First-principles data

With DFT-r2SCAN, we obtain for the dilute limit of Se doping in Ni2SrP2 [I4/mmm, no. 139] (remark: it replaces P) an enthalpy of solution at saturation of 2.22 eV and a solute-induced volume change of 4.5 Å³ per solute atom. With DFT-r2SCAN, we obtain for a dilute P solute in Fe2Si [P-3m1] (remark: it replaces Si) an enthalpy of solution at saturation of 0.69 eV and a solute-induced volume change of -0.3 Å³ per solute atom. Calculations on the dilute limit of Y doping in C40 tantalum disilicide with DFT-r2SCAN (remark: it replaces Ta) yield an enthalpy of solution at saturation of 2.24 eV, a solute-induced volume change of 11.5 Å³ per solute atom and a binding energy E_b of the most strongly bound adjacent solute–vacancy pair of 0.40 eV. Calculations on a dilute Sn solute in CoRu7 [P-6m2] with DFT-r2SCAN (remark: it replaces Ru) yield an enthalpy of solution at saturation of 0.72 eV and a solute-induced volume change of 6.2 Å³ per solute atom.